crystal; method; remark; segregation energy from the same defect in bulk NiSi2 (negative if bound) [eV]
diffusion of the pair of substitutional Mn and a vacancy on Si sites along the Σ11 (113)[1-10] symmetric tilt grain boundary in fluorite NiSi2; PBEsol; not checked against measurements; -0.65